Calculated properties

We ran DFT (PBEsol) on Ruddlesden-Popper Sr2SnO4 (I4/mmm) (biaxial ε_∥ = -2.4%, (100) plane) and found that its min. optical phonon freq. at Γ (imag. as negative) is 73.23 cm⁻¹.
We ran DFT (PBE) on a sheet of BiSb5Te9 (-1% uniaxial strain in its plane, at right angles to a shortest lattice vector) and found that its hole effective mass (harmonic mean over directions) is 0.554 m_0, its strain energy is 0.559 meV/atom and its σ_2D (uniaxial, tensile positive) is -0.546 N/m.
When Ge4Te3Se (R3m) is calculated with hybrid DFT (HSE06), the calculated bandgap energy is 0.28 eV.
When Sn9Si7 (Cmm2) (+0.8% biaxial strain in the (001) plane) is calculated with DFT (PBEsol), the cell volume per atom is 27.9 Å3/atom.